First-principles data

optB88-vdW predicts that Pt_{Pd} in L12 TiPd3 [Pm-3m, No. 221] (8.33% Pt doping) has an electronic density of states near the Fermi level (within about 0.4 eV) of 0.908 states/eV per atom.
HSE06 predicts that Ti2Nb3Ta2C7 [Cm, No. 8] has an electronic density of states near the Fermi level (within about 0.4 eV) of 0.271 states/eV per atom.
HSE12s predicts that Sn_{Si} (site 2 of 3) in Y2RuIr3Si4 [P-4m2, No. 115] (1 out of 16) has an electronic density of states near the Fermi level (within about 0.4 eV) of 0.386 states/eV per atom.
HSE06 predicts that B2 RuAl [Pm-3m] has an electronic density of states near the Fermi level (within about 0.4 eV) of 0.589 states/eV per atom.